Calculated properties

rev-vdW-DF2 predicts that an ordered monolayer of the thiol C11H25NS (R-SH → RS* + ½ H2, R = 11-aminoundecyl) on bare W(110) (remark: this kind of calculation missed its lab check) has a grafting density giving the lowest per-molecule energy (of 3.54, 4.04 and 4.72) of 3.54 molecules/nm².
r2SCAN+rVV10 on rev-vdW-DF2 geometries gives an ordered monolayer of the amine C8H19N (R-NH2 → RNH2*, R = octyl) on adsorbate-free rutile-type SnO2(110) (remark: this kind of calculation missed its lab check; sensitive to the slab's thickness; at one density or more, not every molecule is bonded to the surface) a grafting density giving the lowest per-molecule energy (of 2.33, 3.11 and 4.66) of 2.33 molecules/nm².